DFT results

| Compound | Space group | System | Method | Result |
|---|---|---|---|---|
| Cu4Hg | I4/m | +2% uniaxial deformation along [110], cell otherwise fixed | PET-OMat-S (machine-learned potential) | softest optical mode frequency at q = 0 (negative if unstable) 91.75 cm^-1 |
| GaNOZn | Pmc21 | - | DFT-r2SCAN | cell volume per atom 12 Å3/atom |